First-principles data

compound	case	method	mean H–Sc distance over 3 neighbors of the defect H atom in a 80-site cell with one k-point [Å]
bixbyite scandium(III) oxide	H interstitial (H_i), charge -1, C3 symmetry	HSE06 at r2SCAN's lattice	2.085